First-principles data

OH-terminated m-HfO2(001) (7.6 bridging OH nm⁻²), surface Hf atom (bonded to 6 O; 1.2 Å below the surface's top heavy atom; one of 4 alike)
functional: HSE06 ΔSCF on r2SCAN+rVV10 geometries
remark: its lab check passed, but had no case like this; its calibration, in a metal, may not carry over; less sure for a transition metal in a compound
E_B(Hf 4f7/2) (E_vac = 0, calibrated to one experimental line): 21.38 eV